Calculated properties

Calculations on ordered Ga$_{0.4}$Al$_{0.6}$As (Cm) (2 GPa) with HISS+SOC yield a computed band gap of 2.18 eV.
With HSE06 hybrid DFT, we obtain for Sn$_2$PbSiO$_8$ (Cmmm) a computed band gap of 1.91 eV.